First-principles data

At the optB88-vdW//rev-vdW-DF2 level, MoCl4(ads) → MoCl3(ads) + Cl(ads) on the Mo(110) surface (remark: the same calculation in rev-vdW-DF2 missed its lab check; the barrier may be too low, as DFT didn't follow the whole path; it probably has a faster way to split; the top lies below the separated reactants or products) shows an energy barrier for the surface reaction from the adsorbed initial state of 0.17 eV and a saddle-point energy with respect to the gaseous reactant of -5.47 eV.
At the RPBE//rev-vdW-DF2 level, CF2O(ads) → CFO(ads) + F(ads) on the Ru(0001) surface shows an energy barrier for the surface reaction from the adsorbed initial state of 0.10 eV and a saddle-point energy with respect to the gaseous reactant of 0.11 eV.